First-principles data

orthorhombic MnCoSi (Pnma, #62), (101) facet by r2SCAN -> surface energy γ 1.88 J m⁻²
CoNiAs (Amm2, #38), (120) facet by r2SCAN -> surface energy γ 1.14 J m⁻²
Fe15Pd (Pm-3m), (310) surface by r2SCAN -> surface energy γ 2.44 J m⁻²
YFe5P3 (Pnma, #62), (102) facet by r2SCAN -> surface energy γ 1.60 J m⁻²
Ga2SbAs (Pna2_1, #33), (210) facet by r2SCAN+rVV10 -> surface energy γ 0.67 J m⁻²
Li2HfTeO6 (Pnn2, #34), (010) facet by r2SCAN+rVV10 -> surface energy γ 1.35 J m⁻²
MgMn3Te6 (P-31c), (0001) surface by r2SCAN -> surface energy γ 0.32 J m⁻²
tellurite (TeO2), (106) facet by r2SCAN+rVV10 -> surface energy γ 0.34 J m⁻²